{"formula": "trigonal Pd₉Al₂Sn", "sg": "P3̄m1, trigonal", "xc": "PET-OMAD-S (machine-learned potential)", "remark": "doubtful: the cell and its end members may not have kept one structure", "energy of mixing from Pd3Sn and Pd3Al in the Pm-3m structure [meV/atom]": 1.241}